At the hybrid DFT (HSE06) level, interstitial O in amorphous In-Ga-Zn oxide (In:Ga:Zn = 2:1:2) (at a site where it rests at charge 0 as a peroxide ion, with O bonded to Ga at 2.12 Å, In at 2.23 Å, and O bonded to Ga at 1.94 Å, Zn at 1.97 Å) (remark: a learned potential made the glass; not checked against measurements, and a related check on crystals missed; one site in one model) shows an E(0/2-) - E_VBM of 1.70 eV.
According to hybrid DFT (HSE06), interstitial B in sinoite (disilicon dinitride oxide) (remark: a lower state may be missing; the host's gap may be too narrow; this method missed its lab check) has an E(0/-) - E_VBM of 3.22 eV, an E_CBM - E(0/-) of 3.37 eV, an E(-/2-) - E_VBM of 5.34 eV and an E_CBM - E(-/2-) of 1.25 eV.
At the hybrid DFT (HSE06) level, Re on Hf's site in monoclinic HfO2 (space group P21/c) (net spin 0 μB at charge -3 and 1 μB at charge -4, in a metastable form at charge -3) (remark: one charge is never the lowest (negative U); a lower electronic state was found) shows an E(3-/4-) - E_VBM of 4.31 eV and an E_CBM - E(3-/4-) of 1.41 eV.
At the hybrid DFT (HSE06) level, a Sc-on-Si substitution in zinc-blende silicon carbide (remark: less sure for a partly filled d or f shell; not checked against measurements) shows an E(0/-) - E_VBM of 0.55 eV and an E_CBM - E(0/-) of 1.68 eV. Experiment gives SiC (6H, P63mc) a defect level above the valence band of 0.24 eV (for Sc, acceptor) and a defect level above the valence band of 0.55 eV (for Sc, acceptor, thermal ionisation energy, one of two values, Hall or admittance spectroscopy).
According to r²SCAN+rVV10 with HSE06 band edges + a hydrogenic model with r²SCAN's band mass, a Na-on-Ge substitution in α-germanium telluride (space group R3m, #160) (remark: spin-orbit coupling matters here, and is left out; this method missed its lab check) has an E(0/-) - E_VBM of 0.00 eV and an E_CBM - E(0/-) of 0.72 eV.
According to rev-vdW-DF2, Ni_S in free-standing monolayer 2H-MoS2 (remark: such values missed their lab check) has an E(+/0) - E_VBM of -0.26 eV, an E_CBM - E(+/0) of 1.99 eV, a CTL (+1/0) w.r.t. vacuum of -6.42 eV, an E(0/-) - E_VBM of 1.75 eV, an E_CBM - E(0/-) of -0.03 eV and a CTL (0/-1) w.r.t. vacuum of -4.41 eV.
At the DD-r²SCAN level, an As–As defect pair (As_N–As_N) in alpha-gallium nitride (in its lowest form at each charge) (remark: not checked against measurements) shows an E(+/0) - E_VBM of 1.55 eV, a rate of change with pressure of ET − EV for the (+1/0) level of 8 meV/GPa and a pressure coefficient of the energy separation from the (+1/0) level up to the CBM of 30 meV/GPa.
According to HISS, an Os-on-Si substitution in β-silicon nitride (net spin 1 μB at charge -3 and 2 μB at charge -4) (remark: one charge is never the lowest (negative U); the spin is unsure; an unsure charge correction; this method missed its lab check) has an E(3-/4-) - E_VBM of 5.29 eV and an E_CBM - E(3-/4-) of 1.34 eV.